Calculated properties

C2H4* dissociation to CH2CH* + H* on Ni-terminated δ-Ni2Si(100) (cell axes ordered b < a < c); rev-vdW-DF2; C–H distance in the transition state, breaking bond: 1.88 Å; magnitude of the imaginary vibrational wavenumber at the saddle point, slab kept rigid: 423 cm⁻¹; Q_ads^TS (Bader, net): -0.33 e; zero-point energy correction to the forward activation energy: -0.16 eV
ClF3 adsorbed on dehydrated a-SiO2 with strained, exposed Si sites and a free OH density of 1.4 nm⁻², non-dissociative adsorption, θ = 0.69 nm⁻²; ωB97M-V//r2SCAN+rVV10 (remark: the same calculation in r2SCAN+rVV10 missed its lab check; one small patch, and a learned potential made the glass; the surface is metastable, as it has a lower form; at best metastable, as a reacted form is lower in r2SCAN+rVV10); adsorption energy (negative if bound): -0.60 eV
substitutional F on the O site in amorphous In-Zn-O (In:Zn = 1:3), substituting for O that had Zn neighbors at 1.93, 2.02 and 2.03 Å and one In at 2.11 Å, Fermi energy at the conduction band edge, with respect to ½F2 and ½O2; DD-PBE0 (remark: a learned potential made the glass; not checked against measurements; one site in one model); energy of formation for charge state +1: -0.41 eV; energy of formation for charge state -1: 0.56 eV
amorphous Si2N2O functionalized with NH2 at 1.7/nm², OH at 3.4/nm² and NH at 3.4/nm², reaction O-H* + HfCl4 → O-HfCl3* + HCl at a full inhibitor layer of (dimethylamino)trimethylsilane (bound by SiMe3(NMe2) + H* → SiC3H9* + C2H7N; 2.5 per nm²), in-plane cell area 1.18 nm², pressure of the gas 10 Pa; transition-state theory on ωB97M-V//r2SCAN+rVV10 (remark: not checked against measurements; from a constrained structure, not a true saddle; its edge-sharing tetrahedra may be unusually reactive; one patch of a glass that a learned potential made; the slab has a lower form; with estimated vibrations); decadic logarithm of the rate coefficient in s⁻¹ for reaction out of the adsorbed state at 250 °C: -9.1